Compound	Space group	Functional	Bulk modulus B [GPa]	measured
NbSe3	P21/m	r²SCAN+rVV10	45	-
pyrite-type NiS2	Pa-3	LDA	138	bulk modulus = 109 GPa (vaesite, isothermal, linear P-V fit to 4 GPa, static compression)